Computed values

Calculations on the lanthanum platinum germanide La2Pt6Ge (space group C2/m) with r²SCAN yield a 4s-projected electron count per Ge site in the occupied bands of 1.3, a barycentre of the filled part of the Ge 4s band referenced to the Fermi energy of -9.88 eV, a 4p-projected electron count per Ge site in the occupied bands of 2.7 and a barycentre of the filled part of the Ge 4p band referenced to the Fermi energy of -4.45 eV.

Calculations on Mn3Fe intermetallic (space group Pmmm) with r²SCAN yield a 3d-projected electron count per Mn site in the occupied bands of 5.7, a barycentre of the filled part of the Mn 3d band referenced to the Fermi energy of -2.93 eV, a 3d-projected electron count per Fe site in the occupied bands of 6.8 and a barycentre of the filled part of the Fe 3d band referenced to the Fermi energy of -2.16 eV.

Calculations on BSeF (space group C2/m) with r2SCAN+rVV10 yield a 2p-projected electron count per B site in the occupied bands of 1.4, an occupied B 2p band center relative to the valence band maximum of -4.68 eV, a 4p-projected electron count per Se site in the occupied bands of 4.0, an occupied Se 4p band center relative to the valence band maximum of -2.81 eV, a 2p-projected electron count per F site in the occupied bands of 5.4 and an occupied F 2p band center relative to the valence band maximum of -6.27 eV.

With r²SCAN, we obtain for Mg8RhBi2 intermetallic (space group C2/m) a 4d-projected electron count per Rh site in the occupied bands of 8.9, a barycentre of the filled part of the Rh 4d band referenced to the Fermi energy of -2.35 eV, a 6s-projected electron count per Bi site in the occupied bands of 1.9, a barycentre of the filled part of the Bi 6s band referenced to the Fermi energy of -11.59 eV, a 6p-projected electron count per Bi site in the occupied bands of 4.8 and a barycentre of the filled part of the Bi 6p band referenced to the Fermi energy of -3.15 eV.

With r²SCAN, we obtain for Sc3Rh2Zn (space group P4/mmm) a 3d-projected electron count per Sc site in the occupied bands of 1.9, a barycentre of the filled part of the Sc 3d band referenced to the Fermi energy of -2.31 eV, a 4d-projected electron count per Rh site in the occupied bands of 8.4, a barycentre of the filled part of the Rh 4d band referenced to the Fermi energy of -2.93 eV, a 3d-projected electron count per Zn site in the occupied bands of 9.9 and a barycentre of the filled part of the Zn 3d band referenced to the Fermi energy of -7.29 eV.

With r²SCAN, we obtain for the yttrium scandium sulfide YSc3S4 (space group Cmmm) a 4d-projected electron count per Y site in the occupied bands of 2.3, a 3d-projected electron count per Sc site in the occupied bands of 2.0, a barycentre of the filled part of the Sc 3d band referenced to the Fermi energy of -3.50 eV, a 3p-projected electron count per S site in the occupied bands of 4.7 and a barycentre of the filled part of the S 3p band referenced to the Fermi energy of -5.65 eV.

With r2SCAN+rVV10, we obtain for the nickel platinum telluride NiPtTe4 (space group P2/m) a 3d-projected electron count per Ni site in the occupied bands of 8.8, a barycentre of the filled part of the Ni 3d band referenced to the Fermi energy of -2.53 eV, a 5d-projected electron count per Pt site in the occupied bands of 8.8, a barycentre of the filled part of the Pt 5d band referenced to the Fermi energy of -4.29 eV, a 5s-projected electron count per Te site in the occupied bands of 1.9 and a barycentre of the filled part of the Te 5s band referenced to the Fermi energy of -11.90 eV.

With r²SCAN, we obtain for Sr2Ag5Al5 intermetallic (space group Amm2) a 4d-projected electron count per Ag site in the occupied bands of 9.8, a barycentre of the filled part of the Ag 4d band referenced to the Fermi energy of -5.52 eV, a 3p-projected electron count per Al site in the occupied bands of 2.7 and a barycentre of the filled part of the Al 3p band referenced to the Fermi energy of -3.11 eV.

Calculations on Sc5GaAl2 intermetallic (space group I4/mcm) with r²SCAN yield a 3p-projected electron count per Al site in the occupied bands of 2.6 and a barycentre of the filled part of the Al 3p band referenced to the Fermi energy of -1.89 eV.

Calculations on the palladium hafnium telluride PdHfTe2 (space group P21/c) with r2SCAN+rVV10 yield a 5p-projected electron count per Te site in the occupied bands of 4.3 and an occupied Te 5p band center relative to the valence band maximum of -2.98 eV.

With r²SCAN, we obtain for KYP4O12 (potassium yttrium polyphosphate) (space group P21) a 3p-projected electron count per K site in the occupied bands of 6.0, an occupied K 3p band center relative to the valence band maximum of -10.77 eV, a 4d-projected electron count per Y site in the occupied bands of 1.1, an occupied Y 4d band center relative to the valence band maximum of -3.69 eV, a 3p-projected electron count per P site in the occupied bands of 1.1 and an occupied P 3p band center relative to the valence band maximum of -5.74 eV.

With r2SCAN+rVV10, we obtain for Cs2CdGeCl6 (space group Fm-3m) a 4p-projected electron count per Ge site in the occupied bands of 1.5, a 3p-projected electron count per Cl site in the occupied bands of 5.6 and an occupied Cl 3p band center relative to the valence band maximum of -2.58 eV.